rev-vdW-DF2 predicts that the ring species CH(SiI3)CHCHCHCH adsorbed on HfSi(210) with Si as the outermost layer (b axis shortest, a axis longest) has a vibrational zero-point energy change accompanying adsorption of -0.02 eV, a net QTAIM charge on the adsorbate of -0.94 e, a work-function difference between the surface with and without the adsorbate, one adsorbate per 1.07 nm² of 0.07 eV and a top harmonic vibrational frequency of the adsorbed species of 3132 cm⁻¹.
rev-vdW-DF2 predicts that CH3NH2 on Pt(111) has a vibrational zero-point energy change accompanying adsorption of 0.1 eV, a net QTAIM charge on the adsorbate of 0.29 e, a work-function difference between the surface with and without the adsorbate, one adsorbate per 1.29 nm² of -0.99 eV and a top harmonic vibrational frequency of the adsorbed species of 3385 cm⁻¹.
rev-vdW-DF2 gives HfCpCl3 adsorbed on Hf/N-terminated HfN(100) a vibrational zero-point energy change accompanying adsorption of 0.01 eV, a net QTAIM charge on the adsorbate of -0.96 e, a work-function difference between the surface with and without the adsorbate, one adsorbate per 1.03 nm² of 0.45 eV and a top harmonic vibrational frequency of the adsorbed species of 3157 cm⁻¹.
rev-vdW-DF2 gives CHCCHO adsorbed on Rh(100) a vibrational zero-point energy change accompanying adsorption of 0.05 eV, a net QTAIM charge on the adsorbate of -0.74 e, a work-function difference between the surface with and without the adsorbate, one adsorbate per 1.16 nm² of -0.29 eV and a top harmonic vibrational frequency of the adsorbed species of 2988 cm⁻¹.
rev-vdW-DF2 gives CH3OH adsorbed on Al/Ru-terminated RuAl(110) a vibrational zero-point energy change accompanying adsorption of 0.05 eV, a net QTAIM charge on the adsorbate of 0.02 e, a work-function difference between the surface with and without the adsorbate, one adsorbate per 1.01 nm² of -0.74 eV and a top harmonic vibrational frequency of the adsorbed species of 3591 cm⁻¹.
rev-vdW-DF2 predicts that Al(CH3)Cl2 adsorbed on Al-terminated Ni2Al3(10-11) has a vibrational zero-point energy change accompanying adsorption of 0.01 eV, a net QTAIM charge on the adsorbate of -1.25 e, a work-function difference between the surface with and without the adsorbate, one adsorbate per 1.21 nm² of 0.31 eV and a top harmonic vibrational frequency of the adsorbed species of 3012 cm⁻¹.
rev-vdW-DF2 predicts that CH4 adsorbed on Al-terminated NiAl(100) has a vibrational zero-point energy change accompanying adsorption of 0.02 eV, a net QTAIM charge on the adsorbate of -0.04 e, a work-function difference between the surface with and without the adsorbate, one adsorbate per 1.0 nm² of -0.05 eV and a top harmonic vibrational frequency of the adsorbed species of 3054 cm⁻¹.
rev-vdW-DF2 predicts that Ir(CH2CHCH2)3 on Ir(100) has a vibrational zero-point energy change accompanying adsorption of -0.06 eV, a net QTAIM charge on the adsorbate of 0.23 e, a work-function difference between the surface with and without the adsorbate, one adsorbate per 1.86 nm² of -1.53 eV and a top harmonic vibrational frequency of the adsorbed species of 3117 cm⁻¹.
rev-vdW-DF2 predicts that Al(C2H5)2(acac) adsorbed on Al/Cu-terminated θ-CuAl2(101) (acac: acetylacetonate) has a vibrational zero-point energy change accompanying adsorption of -0.01 eV, a net QTAIM charge on the adsorbate of -1.39 e, a work-function difference between the surface with and without the adsorbate, one adsorbate per 1.88 nm² of -0.21 eV and a top harmonic vibrational frequency of the adsorbed species of 3052 cm⁻¹.
rev-vdW-DF2 predicts that CH3Cl* on Al-terminated D0₂₃ (tI16) ZrAl3(110) has a vibrational zero-point energy change accompanying adsorption of 0.02 eV, a net QTAIM charge on the adsorbate of -0.07 e, a work-function difference between the surface with and without the adsorbate, one adsorbate per 1.47 nm² of -0.40 eV and a top harmonic vibrational frequency of the adsorbed species of 3092 cm⁻¹.